DFT results

According to r2SCAN ΔSCF, hydrogen at an interstitial site adjacent to a zirconium vacancy in monoclinic ZrO₂ (P2₁/c) (charge -3, atom: Zr with 7 O at 1.95 to 2.38 Å, 3.0 Å from the defect) (remark: such values missed their lab check, which had only other elements) has a core-level Zr 3d binding-energy shift (relative to the perfect crystal) of -0.84 eV, an initial-state part of the Zr 3d shift (relative to the perfect crystal) of -0.84 eV and a final-state (screening) part of the Zr 3d shift (relative to the perfect crystal) of 0.00 eV.